DFT results

## AsB2N [Pm, No. 6]
PBEsol results
near-Fermi-level density of states (DOS, window half-width ≈ 0.4 eV): 0.139 states/eV per atom

## CoCuRh4O8 [F-43m]
r2SCAN results
remark: doubtful
near-Fermi-level density of states (DOS, window half-width ≈ 0.4 eV): 0.358 states/eV per atom
spin polarisation in the vicinity of the Fermi level: -47.19 %

## ordered NiGe0.125Si0.875 [Cm, No. 8], +1.6% biaxial strain in the (001) plane
AM05 results
near-Fermi-level density of states (DOS, window half-width ≈ 0.4 eV): 0.316 states/eV per atom

## intermetallic Ni2CuSn [Fm-3m, No. 225]
PBEsol results
near-Fermi-level density of states (DOS, window half-width ≈ 0.4 eV): 0.582 states/eV per atom

## intermetallic AgGa4 [Ccce, No. 68]
PBEsol results
near-Fermi-level density of states (DOS, window half-width ≈ 0.4 eV): 0.345 states/eV per atom

## cubic spinel CuO4Rh2, -0.75% uniaxial strain along [110]
AM05 results
remark: doubtful
near-Fermi-level density of states (DOS, window half-width ≈ 0.4 eV): 0.656 states/eV per atom
spin polarisation in the vicinity of the Fermi level: -16.05 %

## ordered Ta0.75Nb0.25Co2 [P3m1, No. 156]
LDA results
near-Fermi-level density of states (DOS, window half-width ≈ 0.4 eV): 1.436 states/eV per atom
largest atomic spin magnetic moment: 0.000 μ_B

## Zr3Mo2AlN6 [P3m1], +3% uniaxial strain along [0001]
PBEsol results
near-Fermi-level density of states (DOS, window half-width ≈ 0.4 eV): 0.342 states/eV per atom
strain energy E_s: 16.79 meV atom⁻¹
longitudinal stress in uniaxial tension (+) or compression (−): 16.82 GPa